Bi2TmO4Br [P4/mmm, no. 123] / HSE06 hybrid DFT / electronic density of states near the Fermi level (within about 0.2 eV): 0.382 states/eV per atom / spin polarisation near the Fermi level: -100 % / highest spin moment of any atom: 1.944 μ_B
ZrHf3CN3 [P3m1, no. 156] / DFT (PBEsol) / electronic density of states near the Fermi level (within about 0.2 eV): 0.250 states/eV per atom / arithmetic mean of the Voigt and Reuss shear moduli: 163.4 GPa / Young's modulus E in the Hill approximation: 406.0 GPa / stiffness matrix element C11: 513.9 GPa / stiffness matrix element C12: 156.3 GPa / stiffness matrix element C13: 113.9 GPa
Pt3Se4Te2 [P3m1], -0.8% uniaxial strain along [11-20] / r2SCAN+rVV10 / electronic density of states near the Fermi level (within about 0.2 eV): 0.282 states/eV per atom
Ta2ZnC (tantalum zinc carbide) [R-3m, no. 166] / r2SCAN+D3(BJ) / electronic density of states near the Fermi level (within about 0.2 eV): 0.241 states/eV per atom / average Fermi velocity: 4.148 10⁵ m/s
Al2NP [P-4m2, no. 115], -2.4% uniaxial strain along [100], other dimensions held / TASK (remark: doubtful: the average over energy may be far from the value at the Fermi level itself, and can even change the other way) / electronic density of states near the Fermi level (within about 0.2 eV): 0.057 states/eV per atom
Ba2SrRuS6 (barium strontium ruthenium sulfide) [R-3, no. 148] / AM05 (remark: not the ground state) / electronic density of states near the Fermi level (within about 0.2 eV): 1.015 states/eV per atom / spin polarisation near the Fermi level: 13.74 % / highest spin moment of any atom: 1.133 μ_B
In4NAs3 [P3m1], on the lattice of In4NP3 / DFT-LDA / electronic density of states near the Fermi level (within about 0.2 eV): 0.090 states/eV per atom
NbC [Cmcm] / DFT (PBEsol) / electronic density of states near the Fermi level (within about 0.2 eV): 0.358 states/eV per atom / average Fermi velocity: 5.521 10⁵ m/s
YMo2B6 [P6/mmm] / optB86b-vdW / electronic density of states near the Fermi level (within about 0.2 eV): 0.474 states/eV per atom
Gd2AsN [P4/mmm] / DFT (PBEsol) / electronic density of states near the Fermi level (within about 0.2 eV): 0.083 states/eV per atom / spin polarisation near the Fermi level: 29.61 % / arithmetic mean of the Voigt and Reuss shear moduli: 70.30 GPa / Young's modulus E in the Hill approximation: 170.7 GPa / stiffness matrix element C11: 190.2 GPa / stiffness matrix element C12: 72.60 GPa
Cr-Li compound CrLi8 [I4/mmm, no. 139] / r2SCAN meta-GGA / electronic density of states near the Fermi level (within about 0.2 eV): 0.307 states/eV per atom / spin polarisation near the Fermi level: -26.76 % / highest spin moment of any atom: 4.508 μ_B
TiTaCu2 [P2/m] / DFT (PBEsol) / electronic density of states near the Fermi level (within about 0.2 eV): 0.770 states/eV per atom / average Fermi velocity: 3.962 10⁵ m/s / arithmetic mean of the Voigt and Reuss shear moduli: 42.40 GPa / Young's modulus E in the Hill approximation: 116.3 GPa / Poisson's ratio νH in the Hill approximation: 0.371 / longitudinal sound speed in the polycrystalline material: 4.494 km/s